CuSnS3 (R-3) by DFT-LDA -> density of states N(E) averaged over approximately E_F ± 0.2 eV 0.688 states/eV per atom
La2GaSi3 (Pmm2), on the lattice of Sr2GaSi3 by mBEEF -> density of states N(E) averaged over approximately E_F ± 0.2 eV 0.554 states/eV per atom
Ti4InGeC2 (P-6m2) by DFT (PBEsol) -> density of states N(E) averaged over approximately E_F ± 0.2 eV 0.402 states/eV per atom, G_VRH 111.1 GPa, Young's modulus E in the Hill approximation 267.9 GPa, elastic stiffness c11 306.8 GPa, elastic stiffness c12 81.52 GPa, elastic stiffness c13 76.28 GPa
tetragonal SrAuIn2Ge (I4mm, no. 107), +1% uniaxial deformation along [110], cell otherwise fixed by DFT-LDA -> density of states N(E) averaged over approximately E_F ± 0.2 eV 0.251 states/eV per atom, ΔE vs. the undeformed cell 0.784 meV/atom, uniaxial stress σ (positive in tension) 1.024 GPa
orthorhombic nickel trialuminide (NiAl3) (Cmcm, no. 63) by DFT-LDA -> density of states N(E) averaged over approximately E_F ± 0.2 eV 0.287 states/eV per atom
MAX-phase Sc2GaC by hybrid DFT (HSE06) -> density of states N(E) averaged over approximately E_F ± 0.2 eV 0.328 states/eV per atom
tetragonal MnCoS2 (P-4m2, no. 115) by hybrid DFT (HSE06) -> density of states N(E) averaged over approximately E_F ± 0.2 eV 0.252 states/eV per atom, average band velocity magnitude at E_F 3.544 10⁵ m/s
trigonal CrGa2O4 (P-3m1, no. 164) by TM -> density of states N(E) averaged over approximately E_F ± 0.2 eV 0.347 states/eV per atom, spin polarisation near the Fermi level 52.50 %, maximum atom-resolved spin moment 3.205 μ_B
cubic TiCu2Al (F-43m, no. 216), constrained to the TiCu2Ga lattice by DFT-LDA -> density of states N(E) averaged over approximately E_F ± 0.2 eV 0.584 states/eV per atom, average band velocity magnitude at E_F 3.283 10⁵ m/s
SrCaRh4Sn4 (Cmmm), +3% uniaxial strain along [001] by DFT-LDA -> density of states N(E) averaged over approximately E_F ± 0.2 eV 0.522 states/eV per atom
monoclinic Zn2Pb2AsP2Sb (C2, no. 5) by r2SCAN+rVV10 -> density of states N(E) averaged over approximately E_F ± 0.2 eV 0.041 states/eV per atom
tetragonal Pd2FeAu (P4/mmm, no. 123) by MN15-L -> density of states N(E) averaged over approximately E_F ± 0.2 eV 0.600 states/eV per atom, spin polarisation near the Fermi level -59.69 %, maximum atom-resolved spin moment 3.455 μ_B
Ga4N3P (P3m1) by LDA (VWN) -> density of states N(E) averaged over approximately E_F ± 0.2 eV 0.055 states/eV per atom
hexagonal YCu2Al3 (P6/mmm, no. 191), [0001]–[11-20] shear strain: +4.5% by AM05 -> density of states N(E) averaged over approximately E_F ± 0.2 eV 0.264 states/eV per atom, ΔE vs. the undeformed cell 8.895 meV/atom, shear stress 3.887 GPa
orthorhombic MgGeZn3O5 (Imm2, no. 44), constrained to the MgCdZn3O5 lattice by DFT-LDA -> density of states N(E) averaged over approximately E_F ± 0.2 eV 0.058 states/eV per atom
tetragonal Sc3RuAg2 (P4/mmm, no. 123) by vdW-DF2 -> density of states N(E) averaged over approximately E_F ± 0.2 eV 0.828 states/eV per atom